Simulation summary

pair of bare Ru(0001) and, as its reference, amorphous SiO$_{2}$ with 4.1 OH/nm², initial uptake of tricarbonyl(1,3-cyclohexadiene)ruthenium after the inhibitor butanal (100 Pa; a layer with a one-molecule gap in each cell wherever it stays), p$_{precursor}$ = 10 Pa by transition-state theory on rev-vdW-DF2//r²SCAN+rVV10 (no better than guessing on published processes) (remark: this method missed its lab check on sticking probabilities; first steps on ideal surfaces, not a film's selectivity; one patch of a glass that a learned potential made; the limits are for a further step that takes 1 s or no time; the slab has a lower form; this approach missed its lab check on selectivity; uptake on Ru(0001) may be too high; uptake on SiO2 may be too low) -> lower bound on log10(r$_{uptake}$ on Ru(0001) / r$_{uptake}$ on SiO$_{2}$) at 150 °C -3.3, lower bound on log10(r$_{uptake}$ on Ru(0001) / r$_{uptake}$ on SiO$_{2}$) at 250 °C -3.1, lower bound on log10(r$_{uptake}$ on Ru(0001) / r$_{uptake}$ on SiO$_{2}$) at 350 °C -3.0, upper end of the range of log10(rate on Ru(0001) / rate on SiO$_{2}$) for uptake at 150 °C 6.0, upper end of the range of log10(rate on Ru(0001) / rate on SiO$_{2}$) for uptake at 250 °C 6.2, upper end of the range of log10(rate on Ru(0001) / rate on SiO$_{2}$) for uptake at 350 °C 4.7